Simulation summary

r2SCAN+rVV10 run on monolayer of In2S2Se adopting the α-In2Se3 structure, layer sequence S–In–Se–In–S from top to bottom, polarization flipped uniformly, lattice held fixed, start state fourfold metal lower and sixfold metal upper, s = path length covering all atoms (remark: not checked against measurements) finished: Δz of the middle anion above the metals' average at s = 2.21 Å = 0.05 Å, Δz of the middle anion above the metals' average at s = 2.48 Å = 0.00 Å